Computed values

Calculations on a complex of carbon at the silicon position and carbon at the silicon position in beta-Si3N4 (ground-state structure at each charge state q) with HSE06 (remark: the pair may not be bound; not checked against measurements) yield a lowest eigenvalue of the elastic dipole tensor in charge state 0 (positive for lattice expansion) of -23.9 eV, an intermediate eigenvalue of the elastic dipole tensor in charge state 0 (positive for lattice expansion) of -16.3 eV and a largest principal value of the elastic dipole tensor in charge state 0 (positive for lattice expansion) of -7.7 eV. Calculations on the reaction WF4* → WF3* + F* (further dissociation; following WF6 → WF5* + F* and then WF5* → WF4* + F*; the grafted W is bonded to five Co of the surface) on unpassivated Co(0001) surface (0.84 nm² supercell) with transition-state theory on r2SCAN+rVV10 (remark: not checked against measurements; a higher saddle may lie on the way) yield a log10 of the rate coefficient for crossing the barrier, in s⁻¹, at 100 °C of -7.1, a log10 of the rate coefficient for crossing the barrier, in s⁻¹, at 200 °C of -2.7, a log10 of the rate coefficient for crossing the barrier, in s⁻¹, at 300 °C of 0.1 and a log10 of the rate coefficient for crossing the barrier, in s⁻¹, at 400 °C of 2.1. Calculations on (Y, V) co-doped monoclinic Hf0.5Zr0.5O2 (P21/c) with 9.38% Y and 9.38% V on the cation sites (zero external stress, random alloy modelled by one Hf13Zr13Y3V3O64 SQS) with LDA (remark: not checked against measurements) yield a minimum pseudocubic lattice parameter of 5.062 Å, a second-longest pseudocubic lattice parameter of 5.132 Å and a longest edge of the pseudocubic cell of 5.272 Å. With PBE0-D3(BJ)//ωB97X-D3(BJ), we obtain for the gas-phase reaction MoCl5(hmds) + e⁻ → MoCl5 + hmds⁻ (hmds: bis(trimethylsilyl)amido) (remark: not checked against measurements) a thermodynamic threshold (T = 0 K) of -1.05 eV. Calculations on the band of the Si-N stretch of N bonded to three Ga and Si (mixed with the symmetric Ga-N stretch of N bonded to three Ga and Si; one mode per cell) at the reacting site after the step SiMe3(NMe2) → SiMe3* + NMe2* on clean GaN(10-10) slab (1.0 nm² surface cell) with r2SCAN+rVV10 (remark: the product may have lower forms) yield a mean bond length ⟨r⟩ of the stretching bonds of 1.794 Å, a Cartesian interatomic force constant along the bond of 12.5 eV/Å² and a weight of the assigned motion in the band of 56 %. Calculations on an In atom (bonded to 5 O; 3.17 Å from the defect) at an O vacancy (charge 0; the missing O was bonded to 1 In and 2 Ga; nearest metals Ga at 1.5 Å, In at 1.9 Å, Ga at 2.4 Å, In at 3.2 Å and Ga at 3.6 Å) in amorphous oxide of In and Ga in the atomic ratio 1:2 with LAK on r2SCAN geometries (remark: such values missed their lab check, which had only other elements; a learned potential made the glass) yield a ¹¹⁵In NMR quadrupolar coupling parameter C_Q of -269 MHz. With r2SCAN+rVV10, we obtain for a surface Ga atom (bonded to 3 As, and to C of the adsorbate; 0.5 Å below the adsorbate-free surface's top heavy atom) beside intact adsorbed CO on pristine GaAs(110) (coverage 0.74 × 10¹⁴ cm⁻²) a shortest Ga-As bond distance of 2.42 Å, a largest bond length d(Ga–As) of 2.45 Å and a bond length between surface Ga and adsorbate C of 2.17 Å. With r²SCAN, we obtain for a Ga atom (bonded to 4 O at 1.82 to 1.89 Å) in amorphous oxide of Ga and Zn in the atomic ratio 5:1 (quenched sample no. 8, free of defects) (remark: such values missed their lab check; a learned potential made the glass) a ⁷¹Ga quadrupole coupling C_Q (eQV_zz/h) of 13.9 MHz and an EFG asymmetry parameter η of 0.23.